Simulation summary

BaLaTi2O6 (P4/mmm), Y substituting for Ba, 1 in 4 by r2SCAN → lattice parameter a 3.946 Å, c lattice constant 7.906 Å, average distance from the dopant site to its 12 nearest neighbors 2.748 Å, volumetric strain based on volume per atom -1.195 %
IrCo, film, in (010) orientation,, ~8 Å thick ({0001} of the parent hexagonal lattice), outermost Co replaced by Pt by PBEsol → ⟨dNN⟩ 2.545 Å, vertical height h between the lowest and highest atoms 6.715 Å, distance from a substituent to the closest unsubstituted atom of the slab 2.555 Å
NbCr₂SeS₅ (Cm) by HSE06 → largest atomic spin magnetic moment 2.987 Bohr magnetons
La₃Ni₃Ge₂, film, in (001) orientation,, roughly 8 angstroms thick, using the ordered phase's crystallographic axes, outermost lanthanum atoms replaced by scandium by vdW-DF2 → DOS within ~0.2 eV of EF 1.336 states/eV per atom
Co₂AuSe₄ (I4₁/amd), Se-site Cl, 1-in-16 replacement by r2SCAN → DOS within ~0.4 eV of EF 0.370 states/eV per atom
(0 0 1) Pd₈CuSi₂ surface (Immm), 17.1 Å thick film by r2SCAN → DOS within ~0.2 eV of EF 0.401 states/eV per atom
(1 1 0) Au₂Al surface (Cmc2₁), 9.6 Å thick film by r2SCAN → E_surf 0.98 J m-2
(0 0 1) BaMgAg surface (Pnma), 4.5 Å thick film by r2SCAN+SOC → DOS within ~0.2 eV of EF 0.863 states/eV per atom
ZrSnTeS3, Bi substituting for S (site 1 of 3) in a sheet, 1 in 18 by PET-MAD-S 1.6 (machine-learned potential) → substitution energy E_sub 2.67 eV
BaCaAl₄Se₄Te₄ (C222) by r2SCAN → ΔHf -1.21 eV/atom
TeAsI (P2₁/m) by MACE-MPA-0+D3(BJ) (machine-learned potential) (remark: without LO-TO splitting) → highest optical phonon frequency at Γ 220 cm^-1
SrCuO2 (Cmcm), Nb substituting for Cu, 1 in 8 by PBEsol → substitution energy E_sub -3.68 eV
MgSnP (R-3m) by PET-MAD-S 1.6 (machine-learned potential) → ΔHf -0.40 eV/atom
(1 0 1) VCr₂Mn₃ surface (P4/mmm), 8.0 Å thick film by PET-OMat-S (machine-learned potential) → E_surf 2.98 J m-2
CaPdGa11 (P-1), neutral Ga vacancy (12-fold site), 26-atom cell by rev-vdW-DF2 → DOS within ~0.4 eV of EF 0.359 states/eV per atom
YNbN₂ (P6₃/mmc), Nb-site Zr, 1-in-8 replacement by r2SCAN+SOC → DOS within ~0.4 eV of EF 0.130 states/eV per atom
GeSi₆C (Pmm2), neutral Si vacancy (site 4 of 6), 32-atom supercell by PBEsol → DOS within ~0.4 eV of EF 0.151 states/eV per atom
Sc₅Ti₃N₈ (R3̄m), Sc-site In (site 3 of 3), 1-in-10 replacement by PBEsol → substitution energy E_sub 5.68 eV
RuCo₄In₂Ga (I4mm) by BEEF-vdW (remark: doubtful: it includes the strain energy of another functional's geometry) → ΔHf 0.16 eV/atom
V11Cr (Cmmm), (010) surface, 18.8 Å film by PBEsol → DOS within ~0.2 eV of EF 1.577 states/eV per atom
AgCuInGaTe₄ (I4̄), Ga-site Hg, with 12.5% mercury by HSE06 → calculated widest band gap in the vicinity of the Fermi level 0.992 eV, calculated occupied-unoccupied gap 0.000 eV
CaMn₂I₆ (P3̄1m), I-site Se, 1-in-18 replacement by r2SCAN+rVV10 → cell spin magnetic moment 29 Bohr magnetons, largest atomic spin magnetic moment 4.637 Bohr magnetons
MgTi (P4/nmm), Mg-site Mn, 1-in-18 replacement by r2SCAN+rVV10 (remark: doubtful) → cell spin magnetic moment 3.519 Bohr magnetons
Ti6Ni7Al16 (Fm-3m), neutral Ni vacancy (site 1 of 2), 29-atom cell by HSE06 → DOS within ~0.4 eV of EF 0.336 states/eV per atom
RbKZnSi (Amm2) by SevenNet-0+D3(BJ) (machine-learned potential) → shear modulus (VRH average) 6.24 GPa, aggregate Young's modulus Y (VRH) 16.68 GPa, maximum zone-centre phonon frequency ω_max of the modelled cell 315.1 cm^-1, Poisson's ratio νH in the Hill approximation 0.336, longitudinal wave velocity of the polycrystalline aggregate 2.939 km s⁻¹, isotropic aggregate VS 1.461 km s⁻¹
(1 1 0) WAl surface (P4/nmm), 11.5 Å thick film by r2SCAN → E_vac − EF 4.71 eV
Sr₄Cu₄Si₃Ge₅ (Cm) by r2SCAN → DOS within ~0.4 eV of EF 0.295 states/eV per atom
V3PtRh4 (Amm2) by r2SCAN → Pt–neighbour distance averaged over the 12 closest atoms 2.681 Å
CrPd₁₄Te (P4/mmm), neutral Te on the Pd site (site 3 of 5), 32-atom supercell by PBEsol → DOS within ~0.4 eV of EF 1.068 states/eV per atom, spin polarization near the Fermi level 18.58 %, largest atomic spin magnetic moment 2.970 Bohr magnetons
AgIn₂ (Fm3̄m), neutral interstitial N, 24-atom supercell by r2SCAN → DOS within ~0.4 eV of EF 0.357 states/eV per atom
Ba₂Ti₅O₉ (P4/mmm), Ba-site Sr, 1-in-4 replacement by PBEsol → substitution energy E_sub -0.02 eV
(0 0 1) TaVSi surface (Pnma), 7.8 Å thick film by HSE06 → E_vac − EF 4.40 eV